Simulation summary

a-In-Zn-O (cation ratio In:Zn = 5:1), In atom (bonded to 6 O at 2.11 to 2.38 Å), defect-free, quenched sample 7
functional: r2SCAN with semicore states
remark: such values missed their lab check, which had only other elements; a learned potential made the glass
¹¹⁵In quadrupole coupling C_Q (eQV_zz/h): -233 MHz

a-In-Zn-O (cation ratio In:Zn = 2:1), In atom (neighbours O at 2.11, 2.12, 2.13 and 2.25 Å; H at 1.82 Å; nearest metal Zn at 3.19 Å; 1.82 Å from the defect) at an O vacancy holding one H (charge +1; as H on metal; the missing O was bonded to 4 In; nearest metals In at 1.9 Å, In at 2.4 Å, In at 2.4 Å, In at 2.8 Å and Zn at 3.5 Å)
functional: r2SCAN meta-GGA
remark: such values missed their lab check, which had only other elements; a learned potential made the glass
¹¹⁵In quadrupole coupling C_Q (eQV_zz/h): -117 MHz
quadrupolar asymmetry: 0.70

a-In-Ga-O (cation ratio In:Ga = 2:1), In atom (bonded to 6 O; 2.17 Å from the defect) at an O vacancy (charge +2; the missing O was bonded to 2 In and 2 Ga; nearest metals In at 1.8 Å, Ga at 2.1 Å, In at 2.2 Å, Ga at 2.6 Å and Ga at 3.4 Å)
functional: LAK on r2SCAN geometries
remark: such values missed their lab check, which had only other elements; a learned potential made the glass; includes a lasting rearrangement of the glass
¹¹⁵In quadrupole coupling C_Q (eQV_zz/h): 280 MHz

non-crystalline In–Ga–Zn oxide with [In]:[Ga]:[Zn] = 3:2:1, In atom (bonded to 6 O at 2.04 to 2.44 Å), defect-free, quenched sample 7
functional: LAK on r2SCAN geometries
remark: such values missed their lab check, which had only other elements; a learned potential made the glass
¹¹⁵In quadrupole coupling C_Q (eQV_zz/h): -321 MHz